{"formula": "beta-N4Si3", "case": "Fe incorporated on the Si sublattice (Fe_Si), charge +1, spin 5/2, about Cs symmetry, nucleus: N with 2 Si at 1.74 Å and 1 Fe at 1.85 Å, 1.85 Å from the atom with the most spin", "xc": "PBEsol on HSE06 geometries", "remark": "a state with opposed spins is lower; not HSE06's ground state; not a gapped ground state in this method", "isotropic part of the nitrogen-14 hyperfine tensor [MHz]": 0.53, "dipolar hyperfine coupling T of ¹⁴N (A∥ = A_iso + 2T) [MHz]": 1.83, "quadrupolar coupling constant C_Q for nitrogen-14 [MHz]": 1.53, "net spin within the atom's Voronoi cell [electrons]": 0.166}